Calculated properties

- zircon-type CrCaO4: HSE06 (on a learned potential's structures, which DFT didn't relax again where its forces were small, with any size correction from that potential's own relaxations, and in HSE06's lattice) migration barrier for interstitial H along the easiest path, by HSE06 0.202 eV
- cubic perovskite AlLaO3: HSE06 (on a learned potential's structures, which DFT didn't relax again where its forces were small, with any size correction from that potential's own relaxations, and in HSE06's lattice) migration barrier for interstitial H along the easiest path, by HSE06 0.262 eV
- fergusonite NbGdO4: a search for hops corrected in HSE06 (with a learned potential, which alone relaxed some or all structures) migration barrier for interstitial H along the easiest path, by HSE06 0.411 eV
- inverse spinel SnZn2O4 (Imma, no. 74): HSE06 (on a learned potential's structures, which DFT didn't relax again where its forces were small, with any size correction from that potential's own relaxations, and in HSE06's lattice) migration barrier for interstitial H along the easiest path, by HSE06 0.209 eV
- CrBa2O4 (P2_1/c, no. 14): HSE06 (on a learned potential's structures, which DFT didn't relax again where its forces were small, with any size correction from that potential's own relaxations, and in HSE06's lattice) migration barrier for interstitial H along the easiest path, by HSE06 0.462 eV
- LaZnB5O10 (P21/c): a search for hops corrected in HSE06 (with a learned potential, which alone relaxed some or all structures) migration barrier for interstitial H along the easiest path, by HSE06 0.788 eV
- WZnBa2O6 (Fm-3m, no. 225), ion: H, by: interstitial, directions: 1: HSE06 (on a learned potential's structures, which DFT didn't relax again where its forces were small, with any size correction from that potential's own relaxations, and in HSE06's lattice) migration barrier for interstitial H along the easiest path, by HSE06 0.782 eV
- orthorhombic perovskite InPrO3: a search for hops corrected in HSE06 (with a learned potential, which alone relaxed some or all structures) migration barrier for interstitial H along the easiest path, by HSE06 0.548 eV
- V2Zn3O8 (Cmce, no. 64), ion: H, by: interstitial, directions: 1: a search for hops corrected in HSE06 (with a learned potential, which alone relaxed some or all structures) migration barrier for interstitial H along the easiest path, by HSE06 0.42 eV
- MoZr2O6 (P-1, no. 2): a search for hops corrected in HSE06 (with a learned potential, which alone relaxed some or all structures) migration barrier for interstitial H along the easiest path, by HSE06 0.929 eV
- rutile TiO2 (P4_2/mnm, no. 136): HSE06 (on a learned potential's structures, which DFT didn't relax again where its forces were small, with any size correction from that potential's own relaxations, and in HSE06's lattice) migration barrier for interstitial H along the easiest path, by HSE06 0.72 eV
- AlGeO3 (P-31m, no. 162): a search for hops corrected in HSE06 (with a learned potential, which alone relaxed some or all structures) migration barrier for interstitial H along the easiest path, by HSE06 0.828 eV
- TaBa2O5 (Pnma, no. 62): a search for hops corrected in HSE06 (with a learned potential, which alone relaxed some or all structures) migration barrier for interstitial H along the easiest path, by HSE06 0.429 eV
- Sr2GeO4 (P2_1/c, no. 14): a search for hops corrected in HSE06 (with a learned potential, which alone relaxed some or all structures) migration barrier for interstitial H along the easiest path, by HSE06 0.643 eV
- Na2TiGeO5 (P4/nmm), ion: H, by: interstitial, directions: 1: HSE06 (on a learned potential's structures, which DFT didn't relax again where its forces were small, with any size correction from that potential's own relaxations, and in HSE06's lattice) migration barrier for interstitial H along the easiest path, by HSE06 0.55 eV
- V2CaO4 (Fddd, no. 70): a search for hops corrected in HSE06 (with a learned potential, which alone relaxed some or all structures) migration barrier for interstitial H along the easiest path, by HSE06 0.531 eV